First-principles data

crystal	symmetry	case	method	result
OsSbAs	Pmn21	-	r2SCAN meta-GGA	shear modulus 112 GPa; modulus of elasticity in tension 272 GPa
LuHfTaO6	Pc	-	r2SCAN meta-GGA	ε$_{inf}$ 4.50; frequency of the softest optical mode at the Brillouin-zone center 79 1/cm; maximum phonon frequency ω$_{max}$ at Γ (with NAC) 858 1/cm
Ni5SiO8	P-31m	-	r2SCAN+U	ρ 5.08 g/cc; D(E$_F$) 0.292 per eV per atom
RbBiS$_2$	P6$_3$/mmc	-	r2SCAN meta-GGA	formation energy -0.9 eV atom⁻¹
Gd-124 (Ba$_2$GdCu$_4$O$_8$)	-	-	r2SCAN meta-GGA	ρ 6.66 g/cc; ΔE vs. competing phases -6 meV/atom; E$_{coh}$ per atom 4.97 eV atom⁻¹; D(E$_F$) 0.22 per eV per atom
Mg2MnO3	Cmc21	-	r2SCAN+U	formation energy -2.6 eV atom⁻¹
Li$_3$V$_4$N$_8$	P$\bar{4}$	-	r2SCAN meta-GGA	net magnetic moment μ 0.1 Bohr magnetons per atom
Gd$_2$RhPt	Fm$\bar{3}$m	-	r2SCAN meta-GGA	K$_0$ 113 GPa
CsMgBr3	P63/mmc	-	r2SCAN+rVV10	V/N 32 A^3/atom
La$_2$Cu$_2$I	P6$_3$/mmc	-	DFT (PBE)	V/N 28 A^3/atom
Mn$_{10}$O$_9$	P$\bar{4}$	-	r2SCAN meta-GGA	formation energy -1.8 eV atom⁻¹
LaZn$_2$	Imma	-	derived from the RPA on formation and cohesion (on PBEsol's orbitals)	compound E$_f$ per Zn atom (RPA) -0.53 eV
CsBr$_2$F	Pmmm	-	r2SCAN+rVV10	net magnetic moment μ 0.0 Bohr magnetons per atom
Co4NiPt	P-6	-	DFT (PBE)	formation energy 0.0 eV atom⁻¹
RbMoS$_2$	C2/c	-	r2SCAN+rVV10	ρ 3.78 g/cc; E$_{coh}$ per atom 4.20 eV atom⁻¹; D(E$_F$) 0.548 per eV per atom
LiCuNiF$_6$	R$\bar{3}$	-	r2SCAN+rVV10	ΔE vs. competing phases 34 meV/atom
LaNiSb	P6$_3$/mmc	compare: mixture	LDA against the same mixture	ΔE$_{LDA}$ vs. competing-phase mixture -48 meV/atom
GaRuCl7	P-1	-	r2SCAN+rVV10	net magnetic moment μ 0.0 Bohr magnetons per atom
Th$_3$Fe$_3$Sb$_4$	I$\bar{4}$3d	-	r2SCAN meta-GGA	max. atomic moment 2.20 μ_B; μ_0M_s 0.30 T; absolute spin polarisation at the Fermi level 100 %; min(E$_{non}$-FM) − E$_{FM}$ 32 meV per magnetic atom
CsFeNbSe$_4$	I$\bar{4}$	-	r2SCAN meta-GGA	min(E$_{non}$-FM) − E$_{FM}$ -7 meV per magnetic atom
MnWBr$_5$	C2/m	-	r2SCAN+U+rVV10	V/N 30 A^3/atom
VTcCl$_6$	P312	-	r2SCAN+U	ρ 3.05 g/cc; ΔE vs. competing phases -40 meV/atom
La$_2$BiI	R$\bar{3}$m	-	r2SCAN meta-GGA	net magnetic moment μ 0.0 Bohr magnetons per atom
BaBeHBr$_3$	P2$_1$/c	-	HSE06+D3	V/N 26 A^3/atom